First-principles data

| Formula | Symmetry | System | Theory | Remark | Result |
|---|---|---|---|---|---|
| CaCu$_{2}$O$_{3}$ | No. 59 | Sc substitutional on Ca, 1 in every 8 substituted | LDA | doubtful: it includes the strain energy of another functional's geometry | substitution energy -1.94 eV |
| B$_{3}$Nb$_{2}$ | No. 63 | (001) facet, 7.8 Å thick | r2SCAN+SOC | doubtful: it includes the strain energy of another functional's geometry | surface energy 3.11 J/m2 |
| CaCoGa$_{4}$ | No. 51 | (001) facet, 13.5 Å thick | r2SCAN | - | density of states within about 0.2 eV of the Fermi level 0.475 states/eV per atom |
| CaMg6Cu6 | P6/mmm | neutral Mg vacancy (14-fold site), 39-atom cell, from the pure elements | LDA | doubtful: it includes the strain energy of another functional's geometry | formation energy 0.20 eV |